{"compound": "Ir6GaAl5", "space_group": "Cmmm, #65", "system": "at the lattice parameters of Co6GaAl5", "method": "PBEsol", "density of states N(E) averaged over approximately EF ± 0.4 eV [states/eV per atom]": 0.236}